Calculated properties

2H-silicon carbide, +1.6% uniaxial deformation along [1$\bar{1}$00], cell otherwise fixed by DFT-r2SCAN -> average nearest-neighbor distance 1.891 angstrom, shortest center-to-vertex distance in the C coordination polyhedron 1.891 angstrom, longest C bond length in the first coordination shell 1.902 angstrom
ordered GaAs$_{0.5}$P$_{0.5}$ (Cmmm) by DFT-PBEsol -> maximum phonon frequency at Γ (simulation cell) 379.8 cm⁻¹, ΔE$_{mix}$ vs. P42/mnm GaAs and P42/mnm GaP 3.994 meV/atom
Sc6Si2TeSe3 (C2) by DFT-r2SCAN -> volume per atom 21.4 Å3/atom
AuCl2K (R-3m, no. 166) by DFT-r2SCAN -> minimum optical phonon frequency ω$_{min}$ at the Γ point (imaginary modes negative) 79.89 cm⁻¹